Calculated properties

According to BEEF-vdW, Mg2AgPd2Sn [C2/m] (remark: doubtful: it includes the strain energy of another functional's geometry) has an energy of mixing from Mg2Pd3Sn and Mg2Ag3Sn in the P-3m1 structure of -5.366 meV/atom.